{"formula": "Mg3Cd3S5Se", "sg": "P3m1", "case": "neutral Se-on-S antisite (site 2 of 5), 36-atom cell", "xc": "DFT (PBE)", "mean outward shift of the defect site's first shell of neighbours [Å]": 0.091, "largest shift of a host atom [Å]": 0.119}
{"formula": "LiFeP", "sg": "P4/nmm", "case": "neutral V_P, 24-atom cell", "xc": "DFT (PBEsol)", "mean outward shift of the defect site's first shell of neighbours [Å]": -0.131, "largest shift of a host atom [Å]": 0.131}
{"formula": "ZrTaC₂", "sg": "R-3m", "case": "neutral Zr_Ta, 28-atom cell", "xc": "DFT (PBEsol)", "mean outward shift of the defect site's first shell of neighbours [Å]": 0.048, "largest shift of a host atom [Å]": 0.049}
{"formula": "YSc2InN4", "sg": "C2/m", "case": "neutral Sc-on-Y antisite, 32-atom cell", "xc": "DFT (PBE)", "mean outward shift of the defect site's first shell of neighbours [Å]": -0.077, "largest shift of a host atom [Å]": 0.083}
{"formula": "M'-YTaO₄", "case": "neutral V_Y, 24-atom cell", "xc": "DFT (PBEsol)", "mean outward shift of the defect site's first shell of neighbours [Å]": 0.160, "largest shift of a host atom [Å]": 0.323}
{"formula": "In₅GaPAs₅", "sg": "P3m1", "case": "neutral V_As (site 3 of 5), 36-atom cell", "xc": "r2SCAN meta-GGA", "mean outward shift of the defect site's first shell of neighbours [Å]": -0.278, "largest shift of a host atom [Å]": 0.380}
{"formula": "ordered Mg₀.₅Zn₀.₅O", "sg": "R-3m", "case": "neutral V_O, 28-atom cell", "xc": "r2SCAN meta-GGA", "mean outward shift of the defect site's first shell of neighbours [Å]": -0.070, "largest shift of a host atom [Å]": 0.243}
{"formula": "GeBiSb₃Te₇", "sg": "P3m1", "case": "neutral V_Te (site 5 of 7), 36-atom cell", "xc": "rVV10", "mean outward shift of the defect site's first shell of neighbours [Å]": -0.059, "largest shift of a host atom [Å]": 0.660}
{"formula": "In₂GaAlO₆", "sg": "P-6m2", "case": "neutral V_O (next to 3 Al), 30-atom cell", "xc": "DFT (PBEsol)", "mean outward shift of the defect site's first shell of neighbours [Å]": 0.025, "largest shift of a host atom [Å]": 0.036}
{"formula": "HfZrMo₂Si₂", "sg": "Pmc2₁", "case": "neutral Hf_Zr, 24-atom cell", "xc": "r2SCAN meta-GGA", "mean outward shift of the defect site's first shell of neighbours [Å]": -0.008, "largest shift of a host atom [Å]": 0.010}
{"formula": "ZnPb", "sg": "Pm-3m", "case": "neutral V_Zn, 32-atom cell", "xc": "DFT (PBE)", "mean outward shift of the defect site's first shell of neighbours [Å]": -0.012, "largest shift of a host atom [Å]": 0.057}
{"formula": "BaCu₃O₄", "sg": "Cmmm", "case": "neutral V_Cu (site 1 of 2), 32-atom cell", "xc": "DFT-LDA", "mean outward shift of the defect site's first shell of neighbours [Å]": 0.126, "largest shift of a host atom [Å]": 0.128}